Computed values

SiSn [Fm-3m, No. 225], ε_biax = +0.75% in the (001) plane by PBE -> cell volume per atom 23 A^3/atom
Ga3AlSb4 [R3m, No. 160], uniaxially strained by -2% along [0001] by PBE -> cell volume per atom 30 A^3/atom
In5Al3N8 [C2/m, No. 12] by PBEsol -> cell volume per atom 11 A^3/atom
AlBNP [P3m1, No. 156], ε_biax = -2% in the (0001) plane by PBE -> cell volume per atom 11 A^3/atom